Calculated properties

We ran RPBE on a 5-atom Ru cluster on Ta(110) (lowest form found, unreacted with the surface) (remark: the same calculation in r2SCAN+rVV10 missed its lab check) and found that its −E_form per atom of the adsorbed cluster, relative to isolated adatoms (positive = stable) is -0.16 eV, its E_(N−1) + E1 − EN (adsorbed clusters and isolated adatom) is -0.23 eV, its energy per metal atom referenced to the bulk phase of the metal is -0.27 eV, its per-atom atomization energy of the supported cluster, to free atoms and the bare surface is 6.25 eV and its splitting energy into 3-atom + 2-atom adsorbed clusters is -0.07 eV. When the germanium–nitrogen complex (Ge_In–N_O) in bixbyite indium oxide (charge +1, spin 1/2, on the In site with 6 O at a mean 2.18 Å, about C1 symmetry, nucleus: Ge with 5 O at 1.93 to 1.99 Å and 1 N at 1.96 Å, part of the defect, 1.96 Å from the atom with the most spin) is calculated with r²SCAN on HSE06 geometries (remark: this charge is never the stable one), the ⁷³Ge quadrupolar coupling constant is 30.4 MHz and the local spin population from Voronoi analysis is -0.010 electrons. We ran RPBE//rev-vdW-DF2 on SiCl3CH3(a) → SiCl2CH3(a) + Cl(a) on the Ir(111) facet and found that its ETS relative to the gas-phase reactant is 1.29 eV. When the carbon–vacancy complex (C_Al–Vac_O) in α-alumina in R-3c, #167 (charge 0, spin 1/2, about C1 symmetry, nucleus: Al with 6 O at 1.81 to 2.03 Å, 2.4 Å from the atom with the most spin) is calculated with r²SCAN on HSE06 geometries (remark: this charge is never the stable one), the ²⁷Al CQ is -3.40 MHz and the local spin population from Voronoi analysis is 0.004 electrons.